Simulation summary

When a sheet of Ni3GaTe2 (P63/mmc) (1 layer) is calculated with HSE06+D3(BJ), the work function is 4.5 eV.

When the (110) face of AgCu2 (#139) (t_film = 5.7 Å) is calculated with mBEEF, the work function is 4.5 eV.

We ran DFT-LDA on the (001) surface of W3Mo2Ge2Si8 (C2/m) (11.4 Å film) and found that its work function is 4.3 eV.

We ran r2SCAN meta-GGA on the (001) face of NbNi4 (#74) (t_film = 12.2 Å) and found that its work function is 4.8 eV.

We ran DFT (PBEsol) on the (100) face of Cu3SbTe4 (#121) (t_film = 9.0 Å) and found that its work function is 4.9 eV.

We ran r²SCAN+rVV10 on the (11-20) face of La6RhCo2 (#162) (t_film = 7.0 Å) and found that its work function is 2.6 eV.

When a (100) film of Ag4Zn5 (about 8 Å thick ({110} on the underlying cubic axes), with Mg for the outermost Ag) is calculated with HSE06 hybrid DFT, the work function is 3.6 eV.

We ran DFT-LDA on the (110) face of TiRuFeAl (#216) (t_film = 8.4 Å) and found that its work function is 4.6 eV.

When a film with its surfaces parallel to the (10-10) planes of TaCrAlC (slab thickness of about 8 Å, indexed in the ordered cell, Al atoms nearest the surface replaced with Zr) is calculated with HISS (remark: doubtful), the work function is 4.1 eV.

In the lab, VO2 (P21/c) shows a work function of 4.81 eV. We ran DFT (PBEsol) on the (100) face of rutile vanadium dioxide (t_film = 4.5 Å) and found that its work function is 5.4 eV.

We ran r²SCAN+rVV10 on the (101) face of Nb4CoAs (#124) (t_film = 3.9 Å) and found that its work function is 4.2 eV.

We ran HSE12 on the (11-20) surface of BaSrZnAl (R3m) (6.7 Å film) and found that its work function is 2.9 eV.